{"formula": "α-cristobalite SiO2(101) surface with 4.9 single silanols/nm²", "case": "etch step (*O)3SiH + HF(g) → (*O)3SiF + H2(g) (HF replacing H), 1.63 nm² supercell", "xc": "transition-state theory on HSE06-D3(BJ)//r²SCAN+rVV10", "remark": "r2SCAN+rVV10 missed its lab check on barriers", "log10 of the rate of crossing the barrier in s⁻¹ (from the gas at 1 Torr, per free site, 250 °C)": -8.8, "log10 of the rate of crossing the barrier in s⁻¹ (from the gas at 1 Torr, per free site, 600 °C)": -4.1, "log10 of the rate constant of crossing the barrier in s⁻¹ (from the adsorbed state, 25 °C)": -17.9, "log10 of the rate constant of crossing the barrier in s⁻¹ (from the adsorbed state, 250 °C)": -4.8, "log10 of the rate constant of crossing the barrier in s⁻¹ (from the adsorbed state, 600 °C)": 2.2}
{"formula": "dimer-reconstructed Si(100)-(2×1) surface with each dimer atom capped by one H", "case": "etch step (*Si)2(*SiH)SiH + HCl(g) → (*Si)2SiHCl + *SiH2 (HCl breaking the Si-Si dimer bond), surface unit cell of 1.18 nm²", "xc": "transition-state theory on HSE06-D3(BJ)//r²SCAN+rVV10", "remark": "r2SCAN+rVV10 missed its lab check on barriers", "log10 of the rate of crossing the barrier in s⁻¹ (from the gas at 1 Torr, per free site, 25 °C)": -18.0, "log10 of the rate of crossing the barrier in s⁻¹ (from the gas at 1 Torr, per free site, 250 °C)": -8.9, "log10 of the rate of crossing the barrier in s⁻¹ (from the gas at 1 Torr, per free site, 600 °C)": -4.0, "log10 of the rate constant of crossing the barrier in s⁻¹ (from the adsorbed state, 25 °C)": -12.2, "log10 of the rate constant of crossing the barrier in s⁻¹ (from the adsorbed state, 250 °C)": -2.3}
{"formula": "H-terminated Si0.5Ge0.5(100)-(2×1) with one H per dimer atom", "case": "etch step (*Ge)2(*GeH)SiH + HF(g) → (*Ge)(*GeH)SiHF + *GeH (HF breaking the Si-Ge back bond), Si center, neighbors before reaction H (1.49 Å), Ge (2.38 Å), Ge (2.39 Å) and Ge (2.45 Å), scission of the 2.39 Å bond, 1.22 nm² cell", "xc": "transition-state theory on r²SCAN+rVV10", "remark": "this method missed its lab check on barriers; one random arrangement of the alloy", "log10 of the rate of crossing the barrier in s⁻¹ (from the gas at 1 Torr, per free site, 25 °C)": -18.4, "log10 of the rate of crossing the barrier in s⁻¹ (from the gas at 1 Torr, per free site, 250 °C)": -9.1, "log10 of the rate of crossing the barrier in s⁻¹ (from the gas at 1 Torr, per free site, 600 °C)": -4.1, "log10 of the rate constant of crossing the barrier in s⁻¹ (from the adsorbed state, 25 °C)": -13.3, "log10 of the rate constant of crossing the barrier in s⁻¹ (from the adsorbed state, 250 °C)": -2.5}
{"formula": "dimer-reconstructed Ge(100)-(2×1) surface with each dimer atom capped by one Cl", "case": "etch step (*Ge)GeCl3 + Cl(g) → *Ge• + GeCl4(g) (Cl• breaking the last Ge-Ge back bond; once the site has reacted with 2 Cl2), surface unit cell of 1.28 nm²", "xc": "transition-state theory on RPBE//r²SCAN+rVV10", "remark": "r2SCAN+rVV10 missed its lab check on barriers; includes the strain of a crowded layer; semilocal DFT tends to lower or remove radicals' barriers; without the halogen atom's spin-orbit coupling", "log10 of the rate of crossing the barrier in s⁻¹ (from the gas at 1 Torr, per free site, 25 °C)": -0.9, "log10 of the rate of crossing the barrier in s⁻¹ (from the gas at 1 Torr, per free site, 250 °C)": 1.3, "log10 of the rate of crossing the barrier in s⁻¹ (from the gas at 1 Torr, per free site, 600 °C)": 2.5}